Simulation summary

At the r²SCAN level, VMnOsGe [F4̄3m] shows an enthalpy of formation of -0.2 eV per atom. At the HSE06 level, LuBiO4 [I-4m2] shows an enthalpy of formation of -1.9 eV per atom. According to r2SCAN+U, CoV₃O₆ [P1] has a bulk modulus of 194 GPa. According to r²SCAN, Sc4Rh3Ge4 [C2/m] has an enthalpy of formation of -1.0 eV per atom. According to a study of an altermagnet's splitting in HSE06 (with r2SCAN+rVV10's k-mesh correction), FeSc₂CrN₄ [Fmmm] (remark: from a coarse k-mesh) has a HSE06-calculated average altermagnetic (AM) splitting of opposite-spin bands of 0.046 eV. At the r²SCAN level, GdLuO₃ [Pnma] shows a mean atomic volume of 14 A^3/atom. According to r2SCAN+D3, Mg₂SI₂ [P3m1] has a magnetic moment per atom of 0.0 μ_B/atom. According to r2SCAN+rVV10, Ta2O3F4 [P21/m] has a mean atomic volume of 13 A^3/atom. At the r2SCAN linear response, mean field level, Ni₂PdO₃ [P3̄m1] shows a mean-field Néel temperature T_N from linear-response theory of 789 K. At the r2SCAN+rVV10 level, AgPdBr5 [P-1] shows a mean atomic volume of 27 A^3/atom. According to HSE06, K₂LiLaBi₂ [P4̄m2] has a theoretical bandgap energy of 1.4 eV. According to r2SCAN+rVV10, Bi₂O₂Se [I4/mmm] has a magnetic moment per atom of 0.0 μ_B/atom.